Compound, Method, F–B bond distance in the adsorbate [angstrom]
BF3* on Rh(100), rev-vdW-DF2, 1.32